{"compound": "Al₃N₄Y", "space_group": "Cm, No. 8", "system": "gadolinium at the aluminum position, chemically ordered alloy, 2a site, 4 N neighbors, mean bond length 1.96 Å, elemental reservoirs", "method": "r²SCAN with HSE06 band edges", "remark": "not converged with the cell's size; the guest's 4f shell is frozen; not checked against measurements", "defect formation enthalpy with the Fermi energy at midgap [eV]": -0.08, "thermodynamically stable charge state at EF = E_VBM + Eg/2 [e]": 0.00}
{"compound": "Al₂AsSb", "space_group": "P4̄m2, No. 115", "system": "interstitial potassium, chemically ordered alloy, elemental reservoirs (Δμi = 0 for all species)", "method": "r²SCAN+rVV10 with HSE06 band edges", "remark": "a lower state may be missing; not checked against measurements", "defect formation enthalpy with the Fermi energy at midgap [eV]": 1.49, "thermodynamically stable charge state at EF = E_VBM + Eg/2 [e]": 1}
{"compound": "Al₇N₈Sc", "space_group": "Cm, No. 8", "system": "vanadium at the aluminum position, chemically ordered alloy, 2a site, 4 N neighbors, mean bond length 1.91 Å, elemental reservoirs", "method": "r²SCAN with HSE06 band edges", "remark": "not checked against measurements", "defect formation enthalpy with the Fermi energy at midgap [eV]": 1.67, "thermodynamically stable charge state at EF = E_VBM + Eg/2 [e]": 1}
{"compound": "galena (lead(II) sulfide)", "space_group": "Fm3̄m, No. 225", "system": "potassium at the lead position, Δμi = 0 for all elements, relative to the elemental phases", "method": "r²SCAN+rVV10 with HSE06 band edges", "remark": "not checked against measurements", "defect formation enthalpy with the Fermi energy at midgap [eV]": -1.43, "thermodynamically stable charge state at EF = E_VBM + Eg/2 [e]": -1}
{"compound": "ζ-niobium(V) oxide", "system": "silver at the niobium position, Δμi = 0 for all elements, relative to the elemental phases", "method": "r²SCAN with HSE06 band edges", "remark": "not checked against measurements", "defect formation enthalpy with the Fermi energy at midgap [eV]": 11.81, "thermodynamically stable charge state at EF = E_VBM + Eg/2 [e]": -2}
{"compound": "hexagonal lanthana", "system": "iron at the lanthanum position, Δμi = 0 for all elements, relative to the elemental phases", "method": "r²SCAN with HSE06 band edges", "remark": "not checked against measurements", "defect formation enthalpy with the Fermi energy at midgap [eV]": 5.68, "thermodynamically stable charge state at EF = E_VBM + Eg/2 [e]": 0.00}
{"compound": "rhombohedral LAO", "space_group": "R3̄c, No. 167", "system": "bromine at the oxygen position, Δμi = 0 for all elements, relative to the elemental phases", "method": "rev-vdW-DF2 with HSE06 band edges", "remark": "not converged with the cell's size; not checked against measurements", "defect formation enthalpy with the Fermi energy at midgap [eV]": 6.89, "thermodynamically stable charge state at EF = E_VBM + Eg/2 [e]": 1}
{"compound": "BiSbTe₃", "space_group": "P2/m, No. 10", "system": "yttrium at the bismuth position, chemically ordered alloy, elemental reservoirs (Δμi = 0 for all species)", "method": "r²SCAN+rVV10 with HSE06 band edges", "remark": "an unsure finite-size correction; not checked against measurements", "defect formation enthalpy with the Fermi energy at midgap [eV]": -3.34, "thermodynamically stable charge state at EF = E_VBM + Eg/2 [e]": 0.00}
{"compound": "Ge4SeS3", "space_group": "P-1", "system": "vanadium (V, which isn't a vacancy) on Ge's site, an ordered alloy, on the 2i site with 3 S neighbours at a mean 2.44 Å, with the pure elements as reservoirs", "method": "r²SCAN+rVV10 with HSE06 band edges", "remark": "not checked against measurements", "defect formation enthalpy with the Fermi energy at midgap [eV]": -1.10, "thermodynamically stable charge state at EF = E_VBM + Eg/2 [e]": 0.00}
{"compound": "YAG (YAG)", "space_group": "Ia3̄d, No. 230", "system": "lithium at the aluminum position, at the 24d position, 4 × O at ⟨d⟩ = 1.77 Å, all Δμ = 0 relative to the elements", "method": "r²SCAN with HSE06 band edges", "remark": "not checked against measurements", "defect formation enthalpy with the Fermi energy at midgap [eV]": 4.77, "thermodynamically stable charge state at EF = E_VBM + Eg/2 [e]": -2}
{"compound": "hexagonal indium nitride", "system": "interstitial argon, Δμi = 0 for all elements, relative to the elemental phases", "method": "r²SCAN with HSE06 band edges", "remark": "an unsure finite-size correction; a lower state may be missing; not checked against measurements", "defect formation enthalpy with the Fermi energy at midgap [eV]": 6.19, "thermodynamically stable charge state at EF = E_VBM + Eg/2 [e]": 0.00}
{"compound": "α-quartz germania", "system": "interstitial gold, Δμi = 0 for all elements, relative to the elemental phases", "method": "r²SCAN with HSE06 band edges", "remark": "a lower state may be missing; not checked against measurements", "defect formation enthalpy with the Fermi energy at midgap [eV]": 2.06, "thermodynamically stable charge state at EF = E_VBM + Eg/2 [e]": 1}
{"compound": "PZT 50/50", "space_group": "R3m, No. 160", "system": "tungsten at the lead position, site 3a, first shell 9 × O at 2.77 Å on average, μi = μi(elemental)", "method": "DFT-HSE06", "remark": "a hybrid suits this metal reservoir poorly; not checked against measurements", "defect formation enthalpy with the Fermi energy at midgap [eV]": -0.41}
{"compound": "HZO", "space_group": "P2₁, No. 4", "system": "rhenium at the hafnium position, chemically ordered alloy, elemental reservoirs (Δμi = 0 for all species)", "method": "DFT-HSE06", "remark": "a hybrid suits this metal reservoir poorly; not checked against measurements", "defect formation enthalpy with the Fermi energy at midgap [eV]": 7.62, "thermodynamically stable charge state at EF = E_VBM + Eg/2 [e]": 1, "charge-state +3 formation energy (EF at the VB maximum) [eV]": 1.22, "charge-state +2 formation energy (EF at the VB maximum) [eV]": 2.83, "charge-state +1 formation energy (EF at the VB maximum) [eV]": 4.75, "charge-state 0 formation energy (EF at the VB maximum) [eV]": 7.74}
{"compound": "MgSe₄Zn₃", "space_group": "P4̄3m, No. 215", "system": "germanium at the magnesium position, chemically ordered alloy, elemental reservoirs (Δμi = 0 for all species)", "method": "r²SCAN with HSE06 band edges", "remark": "not checked against measurements", "defect formation enthalpy with the Fermi energy at midgap [eV]": 3.41, "thermodynamically stable charge state at EF = E_VBM + Eg/2 [e]": 1}
{"compound": "Al8SbAs7", "space_group": "F-43m", "system": "Ge on Al's site, an ordered alloy, on the 16e site with 3 As + 1 Sb neighbours at a mean 2.49 Å, with the pure elements as reservoirs", "method": "r²SCAN with HSE06 band edges", "remark": "not checked against measurements", "defect formation enthalpy with the Fermi energy at midgap [eV]": 1.19, "thermodynamically stable charge state at EF = E_VBM + Eg/2 [e]": 1}
{"compound": "luzonite AlAs₄Ga₃", "space_group": "P4̄3m, No. 215", "system": "germanium at the aluminum position, chemically ordered alloy, elemental reservoirs (Δμi = 0 for all species)", "method": "r²SCAN with HSE06 band edges", "remark": "not checked against measurements", "defect formation enthalpy with the Fermi energy at midgap [eV]": 1.47, "thermodynamically stable charge state at EF = E_VBM + Eg/2 [e]": 1}
{"compound": "CdMg₃Te₄", "space_group": "P4̄3m, No. 215", "system": "tin at the cadmium position, chemically ordered alloy, elemental reservoirs (Δμi = 0 for all species)", "method": "r²SCAN+rVV10 with HSE06 band edges", "remark": "not checked against measurements", "defect formation enthalpy with the Fermi energy at midgap [eV]": 1.52, "thermodynamically stable charge state at EF = E_VBM + Eg/2 [e]": 0.00}
{"compound": "Al₃GaP₄", "space_group": "P4̄3m, No. 215", "system": "gold at the gallium position, chemically ordered alloy, elemental reservoirs (Δμi = 0 for all species)", "method": "rev-vdW-DF2 with HSE06 band edges", "remark": "not checked against measurements", "defect formation enthalpy with the Fermi energy at midgap [eV]": 2.41, "thermodynamically stable charge state at EF = E_VBM + Eg/2 [e]": -1}
{"compound": "dysprosia", "space_group": "Ia3̄, No. 206", "system": "interstitial silver, Δμi = 0 for all elements, relative to the elemental phases", "method": "r²SCAN with HSE06 band edges", "remark": "a lower state may be missing; the guest's 4f shell is frozen; not checked against measurements", "defect formation enthalpy with the Fermi energy at midgap [eV]": 3.17, "thermodynamically stable charge state at EF = E_VBM + Eg/2 [e]": 1}
{"compound": "tetragonal perovskite BTO", "system": "palladium at the barium position, Δμi = 0 for all elements, relative to the elemental phases", "method": "DFT-HSE06", "remark": "the perfect host is probably unstable at 0 K; a hybrid suits this metal reservoir poorly; not checked against measurements", "defect formation enthalpy with the Fermi energy at midgap [eV]": 6.54, "thermodynamically stable charge state at EF = E_VBM + Eg/2 [e]": 0.00, "charge-state +2 formation energy (EF at the VB maximum) [eV]": 5.25, "charge-state +1 formation energy (EF at the VB maximum) [eV]": 5.62, "charge-state 0 formation energy (EF at the VB maximum) [eV]": 6.54, "charge-state -1 formation energy (EF at the VB maximum) [eV]": 9.31}
{"compound": "Al₄AsSb₃", "space_group": "P4̄3m, No. 215", "system": "bismuth at the arsenic position, chemically ordered alloy, elemental reservoirs (Δμi = 0 for all species)", "method": "DFT-HSE06", "remark": "not checked against measurements", "defect formation enthalpy with the Fermi energy at midgap [eV]": 1.05, "thermodynamically stable charge state at EF = E_VBM + Eg/2 [e]": 0.00, "charge-state 0 formation energy (EF at the VB maximum) [eV]": 1.05}
{"compound": "MgZnSe2", "space_group": "P-4m2", "system": "La on Mg's site, an ordered alloy, with the pure elements as reservoirs", "method": "r²SCAN+rVV10 with HSE06 band edges", "remark": "not checked against measurements", "defect formation enthalpy with the Fermi energy at midgap [eV]": -0.74, "thermodynamically stable charge state at EF = E_VBM + Eg/2 [e]": 1}
{"compound": "S₃SeZn₄", "space_group": "P4̄3m, No. 215", "system": "interstitial fluorine, chemically ordered alloy, elemental reservoirs (Δμi = 0 for all species)", "method": "r²SCAN with HSE06 band edges", "remark": "a lower state may be missing; not checked against measurements", "defect formation enthalpy with the Fermi energy at midgap [eV]": -2.31, "thermodynamically stable charge state at EF = E_VBM + Eg/2 [e]": -1}